monoclinic Mo4WAl (space group C2/m)
functional: HSEsol+SOC
average DOS within approximately ±0.2 eV of the Fermi level: 0.399 states/eV per atom

SnSi2O6 (space group C222), P2 order with 33% unlike pairs
functional: SevenNet-0 (machine-learned potential)
remark: doubtful: a label or description may not fit the structure that was computed
E_rel (reference: C222 ordering, 67% unlike pairs): 24.05 meV/atom

hexagonal CsEuTe2 (space group P63/mmc)
functional: PBEsol
cell volume per atom: 39.9 Å³/atom

Nb4Al (space group Fmmm), +0.75% uniaxial strain along [001]
functional: PBEsol
average DOS within approximately ±0.2 eV of the Fermi level: 0.963 states/eV per atom
strain energy: 0.526 meV/atom
uniaxial normal stress (compression negative): 1.323 GPa

Hg2SeTe (space group R3m)
functional: HSE06
calculated energy band gap: 0.00 eV

orthorhombic AuS2Br (space group C2221)
functional: LDA
cell volume per atom: 24.7 Å³/atom

tetragonal Sc2TiNbGe2 (space group P-4m2), under biaxial strain of -3% in the (001) plane
functional: PBEsol
average DOS within approximately ±0.2 eV of the Fermi level: 0.976 states/eV per atom
strain energy: 24.32 meV/atom
average in-plane stress (σ_xx + σ_yy)/2 (tensile > 0): -7.333 GPa

trigonal Sr3Li2Zn2As4 (space group P-3m1)
functional: PET-MAD-S 1.6 (machine-learned potential)
incompressibility: 48 GPa

tetragonal Ag4Cl2IBr (space group I-4)
functional: r²SCAN
calculated energy band gap: 1.61 eV

Hf2ZrVN4 (space group Pmmm)
functional: HSE06
calculated energy band gap: 0.00 eV

orthorhombic HfZr3Ti4Ge4 (space group Amm2), under biaxial strain of -2.4% in the (010) plane
functional: PBEsol
calculated energy band gap: 0.00 eV

trigonal Ge5SnS5Se (space group P3m1)
functional: r²SCAN
remark: doubtful: it includes the strain energy of another functional's geometry
formation enthalpy: -0.21 eV/atom